First-principles data

compound  space group  case  theory  remark  result
BaPr2ZnS5  I4/mcm  -  r2SCAN  -  incompressibility 66 GPa
YRh3Si7  R-3c  -  r2SCAN  -  incompressibility 167 GPa
Ba3UTe7  Imm2  -  r²SCAN+rVV10  -  U atomic magnetic moment μ(U) 2.14 μ_B
Sc4ZnGa3  Pmm2  -  r2SCAN  -  cell volume per atom 19 Å³/atom
CuRhVS4  Imma  -  r2SCAN  -  μ_0M_s 0.11 T; spin polarisation P(EF) 47 %
PdGa5  P21/m  -  r2SCAN  -  lightness (L*) 86; a* -4; yellowness (b*) -1; C*ab 4
Ca2Pt4Ga3  Cmce  -  r2SCAN  -  Ca 3d contribution to N(EF) in states per eV per Ca atom 0.24; Pt 5d contribution to N(EF) in states per eV per Pt atom 0.19; Ga 4s contribution to N(EF) in states per eV per Ga atom 0.066; Ga 4p contribution to N(EF) in states per eV per Ga atom 0.34
SmTiO3Cl  C2/m  -  r²SCAN shifted to the HSE06 gap  4f levels left out  E_onset (direct absorption, α = 1/μm) 5.00 eV; theoretical absorption onset relative to the band gap 0.02 eV; E_onset (direct absorption, α = 10/μm) 5.37 eV; 589 nm absorption coefficient due to k-conserving transitions 0.00 per μm; ideal PCE at 0.5 μm absorber thickness (direct transitions only) 0.0 %
BaCoSn3  I4mm  tin-119 Mössbauer spectra  r2SCAN  -  average isomer shift relative to CaSnO3 or SnO2 2.19 mm/s
Ta2RhAu  Pmmm  -  r2SCAN  -  unscreened plasma frequency 5.98 eV; rms Fermi velocity ⟨v_F²⟩^(1/2) 5.95 ×10⁵ m/s; ρ·λ 8.61 ×10⁻¹⁶ Ω m²; min. plasma freq. 5.71 eV; maximum Drude plasma frequency 6.12 eV; ρ0λ along the best axis 7.72 ×10⁻¹⁶ Ω m²
ε1-Cu3Ge  Pmmn  -  r2SCAN  -  bare conduction-electron plasma energy Ep 7.05 eV; minimum principal-axis bare plasma energy ħω_p,min 6.40 eV; plasmonic FOM (−Re ε/Im ε) at 633 nm 0.04; solar absorptance of an opaque sample 32 %; luminous transmittance T_lum for a 10 nm thin film 24 %; mean interband ε″ (800–2500 nm) 23
TaNb4Ir5  P4/mmm  -  r2SCAN  -  Fermi-level density of states 0.75 per eV per atom
RbNaPbO3  C2/c  -  r2SCAN  -  valence-band hole effective mass at an angle of 12° to the reciprocal axis c* 2.4 mₑ; hole effective mass at 12° from the a axis 5.3 mₑ
Cu2Ag3  C2/m  -  r2SCAN  -  worst-axis ρ0λ 9.59 ×10⁻¹⁶ Ω m²
Ni7AlSi2  I4/mmm  -  r2SCAN  -  abs. cross section per particle volume (small sphere in water, 400–700 nm) 21 μm²/μm³; abs. cross section per particle volume (small sphere in water, 700–1350 nm) 3.8 μm²/μm³
Ca2PdCu4Ga3  P-4m2  -  r2SCAN  -  Ca 3d contribution to N(EF) in states per eV per Ca atom 0.37; Pd 4d contribution to N(EF) in states per eV per Pd atom 0.24; Cu 3d contribution to N(EF) in states per eV per Cu atom 0.12; Ga 4s contribution to N(EF) in states per eV per Ga atom 0.073; Ga 4p contribution to N(EF) in states per eV per Ga atom 0.65
FrSb(PO4)2  P-3  -  r2SCAN  -  theoretical smallest direct band-gap energy Eg,dir 4.20 eV; theoretical electronic band gap Eg with SOC included 4.02 eV; theoretical Eg^dir (with SOC) 4.16 eV
K2GaAs2  P21/c  -  r²SCAN+rVV10 shifted to the HSE06 gap  -  theoretical absorption onset relative to the band gap 0.10 eV; E_onset (direct absorption, α = 10/μm) 2.29 eV; 589 nm absorption coefficient due to k-conserving transitions 4.5 per μm; ideal PCE at 0.5 μm absorber thickness (direct transitions only) 22.8 %
SrCuNpO5  P-1  -  r2SCAN  -  energy separation to the next valence band of the same spin 0.17 eV; splitting between the highest spin-up and highest spin-down valence states 0.32 eV
YScGa3  Cmcm  -  r2SCAN  -  average volume of yttrium atoms by Bader partitioning 16.7 Å^3; average volume of scandium atoms by Bader partitioning 13.0 Å^3; average volume of gallium atoms by Bader partitioning 24.3 Å^3
ErCo2B2  I4/mmm  -  r2SCAN  -  abs. cross section per particle volume (small sphere in water, 400–700 nm) 20 μm²/μm³; abs. cross section per particle volume (small sphere in water, 700–1350 nm) 6.5 μm²/μm³
SrHgF4  P4/mmm  -  r2SCAN  -  shortest Hg–F distance 2.43 angstrom; shortest Sr–F distance 2.48 angstrom
Pr(SO4)(OH)  P21/c  -  r²SCAN shifted to the HSE06 gap  -  long-wavelength index of refraction 1.73; high-frequency dielectric constant ε∞ 2.98; 589 nm refractive index 1.74; long-wavelength refractive-index anisotropy 0.017; birefringence (λ = 589 nm) 0.018; Abbe's number 67
NaAlGeSe3  P21/m  -  r²SCAN+rVV10  -  energy above hull (E_hull) 36 meV per atom; cohesive energy (E_coh) 3.69 eV atom⁻¹; volumetric mass density 4.34 g/cm3
La2RhCu3Ge4  P-4m2  -  r2SCAN  -  Fermi-level density of states 0.54 per eV per atom
PaS3  P21/m  -  r²SCAN+rVV10  -  total magnetic moment per atom 0.0 Bohr magnetons per atom
La2Ga3  Cmcm  -  r2SCAN  -  average volume of lanthanum atoms by Bader partitioning 25.7 Å^3; average volume of gallium atoms by Bader partitioning 25.6 Å^3
K3LuV2O8  P21/m  -  r2SCAN  -  number of electrons in occupied 3p states per K atom 6.0; DOS-weighted average of E − E_VBM over occupied K 3p states -11.27 eV; number of electrons in occupied 5d states per Lu atom 1.2; DOS-weighted average of E − E_VBM over occupied Lu 5d states -2.46 eV; number of electrons in occupied 4f states per Lu atom 14; DOS-weighted average of E − E_VBM over occupied Lu 4f states -1.31 eV
Cl  Cmce  -  r²SCAN+rVV10  -  Cl-site Vzz 53.5 ×10²¹ V/m²; quadrupole asymmetry parameter for chlorine 0.09; unsigned quadrupole coupling constant (QCC) of Cl 106 MHz; highest zero-field quadrupole resonance frequency of the Cl nuclei 52.9 MHz
YHfIrO6  P-31c  -  r2SCAN  -  B/G 2.41; speed of sound (longitudinal) 5.62 km/s; sound velocity vT (shear mode) 2.91 km/s; average acoustic velocity 3.26 km/s; θD 413 K; minimum lattice thermal conductivity 1.2 W m-1 K-1
W2Cr  Cmcm  -  r2SCAN  -  W 5d contribution to N(EF) in states per eV per W atom 0.30; Cr 3d contribution to N(EF) in states per eV per Cr atom 0.55
Fe5Rh3  Im-3m  -  r2SCAN  -  cell volume per atom 13 Å³/atom